{"compound": "aluminum nitride", "system": "interstitial hydrogen, μ_tot(q = +1) = 0 μB, μ_tot(q = 0) = 1 μB, q = 0 in a metastable atomic configuration", "method": "HSE06", "remark": "one charge is never the lowest (negative U); such values missed their lab check", "Franck–Condon energy EFC in final charge state +1, from the ground-state geometry of initial charge state 0 [eV]": 1.74, "Huang–Rhys S of the final charge state +1 after a vertical transition at the geometry of charge state 0": 33, "effective phonon energy ħΩ in charge state +1, along the +1/0 configuration coordinate [meV]": 49, "effective phonon energy ħΩ in charge state 0, along the +1/0 configuration coordinate [meV]": 39, "FWHM at 0 K of the luminescence from hole capture by a centre of charge 0 [eV]": 0.68}
{"compound": "InGaZnO4 quenched into the amorphous state at 3 K ps⁻¹", "system": "O atom (bonded to 1 Ga and 3 Zn; 3.75 Å from the defect) at an O vacancy (charge +2; the missing O was bonded to 1 In, 1 Ga and 2 Zn; nearest metals Zn at 2.1 Å, In at 2.2 Å, Zn at 2.3 Å, Ga at 2.6 Å and Ga at 3.6 Å)", "method": "r²SCAN", "remark": "such values missed their lab check; a learned potential made the glass; includes a lasting rearrangement of the glass", "nuclear quadrupole coupling constant C_Q of ¹⁷O [MHz]": 2.04, "η (EFG)": 0.73}
{"compound": "the gas-phase ion-pair formation e⁻ + CF3OCF=CF2 → CF3OCCF2⁺ + F⁻ + e⁻", "system": "parent molecule: perfluoro(methyl vinyl ether)", "method": "PBE0-D3(BJ)//ωB97X-D3(BJ)", "remark": "not checked against measurements", "minimum energy thermochemically required for the reaction at 0 K [eV]": 10.87}
{"compound": "α-cristobalite SiO2(101) with 4.9 single silanols per nm²", "system": "reaction O-AlMe2* → O-Al(CH2)* + CH4 (hydrogen transfer between ligands; following O-H* + AlMe3 → O-AlMe2* + CH4; the grafted Al is bonded to one O and one OH of the surface), 1.63 nm² cell", "method": "transition-state theory on RPBE//r2SCAN+rVV10", "remark": "not checked against measurements; a lower path may exist", "log k (base 10, s⁻¹), 100 °C": -26.2, "log k (base 10, s⁻¹), 200 °C": -17.9, "log k (base 10, s⁻¹), 300 °C": -12.5, "log k (base 10, s⁻¹), 400 °C": -8.6}
{"compound": "wurtzite AlN co-doped with Ga (4.17% of cation sites) and Y (4.17% of cation sites)", "system": "0 GPa, Al44Ga2Y2N48 quasirandom supercell, single configuration", "method": "LDA", "remark": "not checked against measurements", "a lattice parameter [angstrom]": 3.120, "c-axis lattice constant [angstrom]": 4.979}
{"compound": "amorphous In-Ga-Zn-O (In:Ga:Zn = 5:1:6)", "system": "Ga atom (bonded to 4 O; 3.32 Å from the defect) at interstitial H (charge +1; as a hydroxyl; nearest metals Zn at 2.6 Å, Zn at 2.6 Å, In at 2.6 Å, Zn at 2.8 Å and Zn at 2.8 Å)", "method": "HSE06 on r2SCAN geometries", "remark": "such values missed their lab check; a learned potential made the glass; includes a lasting rearrangement of the glass", "⁷¹Ga C_Q [MHz]": 18.6}
{"compound": "hydroxylated m-HfO2(-111) with 2.3 terminal and 2.3 bridging OH groups per nm²", "system": "band of the antisymmetric Hf-O stretch of O bonded to three Hf (mixed with the skeletal bend at Hf bonded to seven O; one mode per cell) at the reacting site after the step O-H* + HfI4 → O-HfI3* + HI, cell area 1.3 nm²", "method": "PBEsol", "remark": "the product may have lower forms", "average interatomic distance in the bonds that stretch [angstrom]": 1.991}
{"compound": "Al(CH3)3 adsorbed on (110)-oriented, Al/Ni-terminated NiAl after prior adsorption of 7.5 CH3 per nm²", "system": "surface cell area 0.94 nm²", "method": "rev-vdW-DF2", "remark": "this method missed its lab check on clean surfaces", "adsorption energy (negative values indicate binding) [eV]": -0.59}